Simulation summary

## 4H-silicon carbide (P63mc, no. 186), pair made of a vanadium atom occupying a Si lattice site and a B atom occupying a Si lattice site, 4H polytype, charge 0, on the Si site with 4 C at 1.89 to 1.90 Å and the Si site with 4 C at 1.88 to 1.89 Å, atom: B with 4 C at 1.74 to 1.82 Å, part of the defect
DFT (r2SCAN) results
ground-state partial charge on boron from Bader analysis: 1.70 e

## gaseous Nb(NtBu)Cl, name: (tert-butylimido)chloroniobium
CCSD(T)//ωB97X-D3(BJ) results
remark: not checked against measurements
vertical ionization potential: 6.95 eV
adiabatic ionization potential: 6.77 eV
EA_vert: 1.13 eV

## OH-terminated amorphous InGaZnO4 (6.9 OH nm⁻²), band of the O-H stretch of OH bonded to Ga (one mode per cell) at the reacting site before the step O-H* + WF6 → O-WF5* + HF, 1.2 nm² cell
DFT (PBEsol) results
remark: not checked against measurements; one small patch, and a learned potential made the glass; rough, from few k-points
sum of the two in-plane components of the infrared intensity per cell: 14 km/mol

## Ga-Zn-O in the amorphous phase (Ga:Zn at. ratio 2:1), Ga atom (with a share of the trapped electrons; neighbours O at 1.88, 1.88 and 1.89 Å; nearest metal Ga at 2.39 Å; 1.35 Å from the defect) at an O vacancy (charge 0; the missing O was bonded to 3 Ga; nearest metals Ga at 1.4 Å, Ga at 1.9 Å, Ga at 2.7 Å, Zn at 3.2 Å and Ga at 3.5 Å)
r²SCAN ΔSCF results
remark: not checked against measurements; a learned potential made the glass
Ga 2p core-level binding energy shift relative to the Ga average in the defect-free film: -0.69 eV

## W atom dissolved interstitially in amorphous GeSe, charge +2, Fermi level at mid-gap, mean over cells' lowest sites
DFT (r2SCAN) results
remark: not checked against measurements; a learned potential made the glass; charge or spin leaves the guest in some cells; an electronic state is unsure
formation energy in the W-rich limit (bulk W reference): 1.58 eV
dissolution energy with respect to a free W atom: -6.34 eV

## wurtzite AlN (P63mc), vanadium (V, which isn't a vacancy) on Al's site, charge 0, spin 1, about C3v symmetry, nucleus: Al with 4 N at 1.88 to 1.90 Å, 3.13 Å from the atom with the most spin, mean of 6 alike
hybrid DFT (HSE06) results
remark: the isotropic part lacks core polarization
smallest-magnitude principal value of the ²⁷Al hyperfine tensor: 6.61 MHz
intermediate-magnitude principal value of the ²⁷Al hyperfine tensor: 6.78 MHz
²⁷Al principal hyperfine constant Aii (largest in magnitude): 9.19 MHz

## C_Ga near the SiO2/GaN heterointerface on the polar faces, 3.7 Å into the GaN from interface 1, the Ga face, (0001), of GaN against SiO2
hybrid DFT (HSE06) results
remark: one site in one model; shallow levels aren't counted
equilibrium charge state with EF = E_VBM of GaN: 2 e
q (EF at GaN CBM): -1 e

## clean (100) facet of the cubic polymorph of TaN (distorted structure), Si atom (bonded to 2 H and 2 Cl, and to N of the surface) of intact adsorbed SiH2Cl2, coverage 0.65 per nm²
RPBE ΔSCF on r²SCAN+rVV10 geometries results
remark: not checked against measurements; the thin slab distorts; the surface is metastable, as it has a lower form; the slab is probably too thin, so it may be 0.4 eV off; at best metastable, as a reacted form is lower
work-function-corrected Si 2p3/2 BE shift (adsorbate-free surface Φ added) relative to Si coordinated by 2 H and 2 Cl in gas-phase SiH2Cl2: -3.46 eV

## a-HfO2 on a-Al2O3, Hf atom (bonded to 7 O at 2.02 to 2.36 Å; 1.7 Å from the defect's centre; 0.6 Å into the amorphous HfO2 from the interface) at an O vacancy (charge +2; 0.5 Å into the amorphous HfO2 from the interface) in a stack
PBEsol ΔSCF on HSE06 geometries results
remark: atoms' shifts narrowly missed their lab check; one small model of the interface; includes a wider rearrangement of the stack; atoms move off their sites; the frozen core made Hf's shifts 21% too large in test molecules
Hf 4f core-level shift with respect to the mean binding energy in the interior of a-HfO2 without the defect: 0.70 eV
ΔE_init(Hf 4f) relative to the mean binding energy inside defect-free a-HfO2: 0.59 eV
core-hole relaxation contribution to the Hf 4f chemical shift vs. the defect-free a-HfO2 interior average: 0.11 eV

## m-hafnium oxide, pair made of a Sn atom occupying a Hf lattice site and a Si atom occupying a Hf lattice site (Sn_Hf–Si_Hf), charge +1, spin 1/2, about C1 symmetry, nucleus: Hf with 7 O at 2.02 to 2.28 Å, 2.15 Å from the atom with the most spin
r²SCAN on HSE06 geometries results
remark: the isotropic part lacks core polarization
Hf-177 isotropic HFCC: -12.6 MHz
¹⁷⁷Hf anisotropic hyperfine parameter b (A∥ = a + 2b): 1.11 MHz

## ordered Mg0.5Zn0.5Se (P-4m2, no. 115), As atom occupying a Se lattice site (As_Se), an ordered alloy
r²SCAN+rVV10 results
remark: this charge state isn't settled
distance between As and its nearest neighbor Zn in the +1 charge state: 2.45 Å
off-centre displacement of the As atom at charge +1: 0.61 Å

## Ta on S's site in free-standing monolayer 2H-WS2
r²SCAN+rVV10 results
remark: a lower bound, as the guest's own compounds aren't counted; not checked against measurements
E^f(q = 0) at the W-rich limit, Ta chemical potential set by bulk bcc Ta: 4.17 eV
E^f(q = 0) at the S-rich limit, Ta chemical potential set by bulk bcc Ta: 5.44 eV

## β-gallium oxide (C2/m, no. 12), pair made of a missing O atom and a C atom occupying an O lattice site (V_O–C_O), on the O site with 3 Ga neighbours at a mean 1.91 Å and the O site with 4 Ga neighbours at a mean 2.01 Å, net spin 1 μB at charge +1 and 0 μB at charge 0, in a metastable form at charge +1
hybrid DFT (HSE06) results
remark: one charge is never the lowest (negative U); the host also self-traps holes; such values missed their lab check
emission bandwidth at 0 K for hole capture by a center of charge 0: 0.51 eV

## N/Ir(100) with 10.2 N atoms nm⁻² adsorbed on the originally clean surface, reaction N(g) → N(surface), 1.18 nm² cell
r²SCAN+rVV10 results
remark: this method missed its lab check; a rebuilt layer, which a real surface needn't reach
ΔEr averaged over coverage from 0 to this value: -4.77 eV

## organosilicate glass (SiCOH) in porous form (methyl:Si = 2:3, cell formula Si27C18O45H54), reaction Si-O + H2S → Si-SH + H-O of one molecule with one Si-O bond, at one 1.63 Å bond picked as typical, with the attacked Si bonded to 3 O and 1 C, and the leaving O to 2 Si at an angle of 143° to the bond
PBE0-D3(BJ) on r²SCAN+rVV10 geometries results
remark: not checked against measurements; the glass is a bond-switching model
pre-reactive complex energy relative to the separated reactants (free molecule and empty glass): -0.38 eV

## alpha-cristobalite SiO2 (101) surface carrying 4.9 × 10¹⁴ single silanols/cm², band of the Si-O stretch of OH bonded to Si (the higher in wavenumber of 2 such; one mode per cell) at the reacting site after the step O-Hf(C5H5)2Cl* + H2O → O-Hf(C5H5)2(OH)* + HCl (earlier: HfCp2Cl2 binds at O-H and loses Cl as HCl), 1.6 nm² cell
DFT (PBEsol) results
remark: not checked against measurements; another conformer than in r2SCAN+rVV10; the product may have lower forms
infrared band strength per cell for out-of-plane polarisation: 47 km/mol